Simulation summary

alpha-cristobalite SiO2 (101) surface bearing 4.9 F per square nanometre, ligand transfer F* + ZrCl4 → Cl* + ZrFCl3, which hands Cl to a top Si atom (originally bonded to 3 O and 1 F), surface unit cell of 1.63 nm² by rev-vdW-DF2//r2SCAN+rVV10 (remark: not checked against measurements) -> ΔE_ads before reaction (negative if bound) -0.33 eV, ΔE_rxn (separated reactants → separated products) 0.27 eV, reaction energy from the separated reactants to the adsorbed products, before desorption -0.08 eV, desorption energy (E_des) of the gas-phase product 0.35 eV